| Crystal | Space group | Case | Theory | Result |
|---|---|---|---|---|
| (100)-oriented Ti2NbN3 surface | C2/m | film 19.4 angstroms in thickness | GGA-PBEsol | work function φ 3.16 eV |
| BaNiSe2 | R-3m | - | GGA-PBEsol | cell length a 4.088 Å; cell length c 19.48 Å |